We ran MS2 on a (100)-oriented Ba₂CaB₂S₆ surface in C2/m, no. 12 (d_slab = 9.9 Å) (remark: doubtful: it includes the strain energy of another functional's geometry) and found that its surface energy is 0.48 J/m2. We ran LDA on a (010)-oriented Cu₂GeSeTe₂ surface in Imm2, no. 44 (d_slab = 12.3 Å) (remark: doubtful) and found that its density of states within about 0.2 eV of the Fermi level is 0.324 states/eV per atom. When the (001) surface of HfTiS4 in P21 (12.2 Å film) is calculated with r2SCAN, the electron affinity is 4.76 eV. When a (010)-oriented Si₃Ge₂Sn surface in Cm, no. 8 (8.0 Å slab, dangling bonds saturated with H) is calculated with HSE06, the electron affinity is 3.24 eV. We ran PBEsol on a (112̄0)-oriented PdAgSn₂ surface in P3̄m1, no. 164 (d_slab = 10.4 Å) and found that its surface energy is 0.95 J/m2. We ran OFR2 on Mg2Cd2Zn3O7 in R3m and found that its computed widest gap near the Fermi level is 0.313 eV and its computed gap between filled and empty levels is 0.313 eV. We ran PBEsol on Ca₄GeS₅ in I4, no. 79 and found that its bulk modulus is 59 GPa. We ran r2SCAN+SOC on a (100)-oriented CaZrIr₂Al surface in I4̄m2, no. 119 (d_slab = 4.2 Å) (remark: doubtful) and found that its density of states within about 0.2 eV of the Fermi level is 0.658 states/eV per atom. When Sc₅PS₄ in Immm, no. 71 is calculated with PBEsol, the lowest optical phonon at the zone centre (negative if imaginary) is 107.8 cm⁻¹. When tantalum at the titanium position in Ti₂C in I4₁/amd, no. 141 (substituted fraction x = 1/16) is calculated with r2SCAN, the lattice constant a is 6.103 Å, the lattice constant c is 8.630 Å, the mean distance from the doped site to its 3 nearest neighbours is 2.135 Å and the change in volume per atom is 0.380 %. We ran r2SCAN50 on sulfur at the phosphorus position (site 2 of 3) in Al₇P₃AsSb₃ in R3m, no. 160 (substituted fraction x = 1/9) and found that its largest spin moment on one atom is 0.061 μB. When Cr₂Rh₃Pt₄ in C2/m, no. 12 is calculated with PET-OMat-S (machine-learned potential) (remark: not the ground state), the volume is 14.4 Å³/atom. When a (112̄0)-oriented Zn₃S₂Se surface in P3m1, no. 156 (d_slab = 3.9 Å) is calculated with PBEsol, the computed smallest direct gap is 2.710 eV. We ran PBEsol on Au14CuIn in Amm2 and found that its density of states within about 0.4 eV of the Fermi level is 0.298 states/eV per atom. When a (101)-oriented Ti₅Ga₃ surface in I4/mcm, no. 140 (d_slab = 4.4 Å) is calculated with r2SCAN, the mean distance to the nearest neighbour is 2.635 Å, the distance between the film's outermost nuclei is 3.062 Å and the shortest distance between two atoms is 2.494 Å. We ran evGW0@r2SCAN on NiCr₂TiO₆ in R3, no. 146 and found that its computed widest gap near the Fermi level is 3.449 eV and its computed gap between filled and empty levels is 3.449 eV. We ran r2SCAN on BaPt₂Al₂ in Cmme, no. 67 and found that its density of states within about 0.4 eV of the Fermi level is 0.530 states/eV per atom. When a (101)-oriented Ca₃Ag₂Zn surface in P4/mmm, no. 123 (d_slab = 10.3 Å) is calculated with PBEsol, the surface energy is 0.87 J/m2. When HfZrSi₂O₈ in I4̄, no. 82 is calculated with MACE-MPA-0 (machine-learned potential), the volume is 10.1 Å³/atom. We ran r2SCAN+SOC on lead at the titanium position (7-fold site) in Ti₅Se₄ in I4/m, no. 87 (substituted fraction x = 1/15) (remark: doubtful: it includes the strain energy of another functional's geometry) and found that its substitution energy is 3.67 eV. When Ti2TaMn3 in P4/mmm is calculated with PBEsol, the volume is 13.1 Å³/atom. When carbon at the nitrogen position (site 1 of 3) in N₅S₅Cl in C2/c, no. 15 (substituted fraction x = 1/20) is calculated with r2SCAN+D3(BJ), the net spin moment of the cell is 1 μB and the largest spin moment on one atom is 0.188 μB. When Y₆AsSb₅ in C2/m, no. 12 is calculated with HSE06, the density of states within about 0.4 eV of the Fermi level is 0.098 states/eV per atom. When a (001)-oriented MgY₂F₈ surface in C2/m, no. 12 (d_slab = 12.9 Å) is calculated with r2SCAN, the computed band gap is 7.32 eV.